First-principles data

TASK predicts that a near-interface O vacancy in a-Al2O3/β-Ga2O3(-201) (within a-Al2O3, 4.4 Å beyond interface 2, first shell of 3 Al) (remark: one site in one model; shallow levels aren't counted; a nearby site is lower; a lower state of another sort isn't counted; a lower structure may be missing) has a stable charge with the Fermi level at the VBM of β-Ga2O3 of 2 e and a stable charge with the Fermi level at the CBM of β-Ga2O3 of 1 e.